Computed values

formula; case; theory; remark; result
Mg replacing Ga, plus added H, near the interface of an amorphous SiO2 layer on amorphous InGaZnO4; z = 2.7 Å into amorphous InGaZnO4, with z = 0 at interface 1; DFT (r2SCAN); "one site in one model; this method missed its lab check"; "d(O-H), q = 0 0.978 Å; harmonic wavenumber of the O-H stretching vibration for charge state 0 3479 cm⁻¹; O-H stretch wavenumber with anharmonic correction, charge 0 3227 cm⁻¹; harmonic O-D bond-stretching wavenumber, charge state q = 0 2533 cm⁻¹; anharmonic O–D stretching-mode wavenumber (q = 0) 2400 cm⁻¹"
O dangling bond (backed by three Hf) with added H near the interface of amorphous HfO2 on monolayer MoS2; z = 1.5 Å into amorphous HfO2, with z = 0 at interface 2; r²SCAN+rVV10; "one site in one model; this method missed its lab check"; "d(O-H), q = 0 0.962 Å; harmonic wavenumber of the O-H stretching vibration for charge state 0 3774 cm⁻¹; O-H stretch wavenumber with anharmonic correction, charge 0 3585 cm⁻¹; harmonic O-D bond-stretching wavenumber, charge state q = 0 2747 cm⁻¹; anharmonic O–D stretching-mode wavenumber (q = 0) 2647 cm⁻¹"
N on O's site with added H near the interface of amorphous Al2O3 on β-Ga2O3(-201); 5.9 Å inside β-phase Ga2O3 from interface #1; DFT (r2SCAN); "one site in one model; its depth differs with its charge; this method missed its lab check"; "d(O-H), q = 0 0.989 Å; harmonic wavenumber of the O-H stretching vibration for charge state 0 3232 cm⁻¹; O-H stretch wavenumber with anharmonic correction, charge 0 2911 cm⁻¹; harmonic O-D bond-stretching wavenumber, charge state q = 0 2353 cm⁻¹; anharmonic O–D stretching-mode wavenumber (q = 0) 2185 cm⁻¹"
regular Ge-Ge bond near the GeO2/Ge(001) interface with an H atom added; 1.1 Å deep in Ge, measured from interface 1; DFT (r2SCAN); "one site in one model; the passivant doesn't stay bonded at the defect; the defect moves or rebonds away from this site; this method missed its lab check"; "d(O-H), q = -1 0.973 Å; harmonic wavenumber of the O-H stretching vibration for charge state -1 3557 cm⁻¹; O-H stretch wavenumber with anharmonic correction, charge -1 3313 cm⁻¹; harmonic O-D bond-stretching wavenumber, charge state q = -1 2590 cm⁻¹; anharmonic O–D stretching-mode wavenumber (q = -1) 2461 cm⁻¹"
N dangling bond (backed by two Si) with added OH near the interface of Si4O5N2 on Si(001); z = 4.5 Å into amorphous Si4O5N2, with z = 0 at interface 2; DFT (r2SCAN); "one site in one model; this method missed its lab check"; "d(O-H), q = 0 0.976 Å; harmonic wavenumber of the O-H stretching vibration for charge state 0 3548 cm⁻¹; O-H stretch wavenumber with anharmonic correction, charge 0 3329 cm⁻¹; harmonic O-D bond-stretching wavenumber, charge state q = 0 2583 cm⁻¹; anharmonic O–D stretching-mode wavenumber (q = 0) 2467 cm⁻¹"
V_O–H complex near the a-HfO2/1L-WS2 interface; z = 1.1 Å into amorphous HfO2, with z = 0 at interface 1; r²SCAN+rVV10; "one site in one model; the passivant doesn't stay bonded at the defect; this method missed its lab check"; "d(O-H), q = +3 1.013 Å; harmonic wavenumber of the O-H stretching vibration for charge state +3 2761 cm⁻¹; harmonic O-D bond-stretching wavenumber, charge state q = +3 2010 cm⁻¹; anharmonic O–D stretching-mode wavenumber (q = +3) 1724 cm⁻¹"
V_O with H and F added, near the amorphous Al2O3/amorphous SiO2 interface; z = 0.6 Å into amorphous Al2O3, with z = 0 at interface 1; DFT (r2SCAN); "one site in one model; this method missed its lab check"; "d(O-H), q = +2 0.969 Å; harmonic wavenumber of the O-H stretching vibration for charge state +2 3674 cm⁻¹; O-H stretch wavenumber with anharmonic correction, charge +2 3490 cm⁻¹; harmonic O-D bond-stretching wavenumber, charge state q = +2 2675 cm⁻¹; anharmonic O–D stretching-mode wavenumber (q = +2) 2576 cm⁻¹"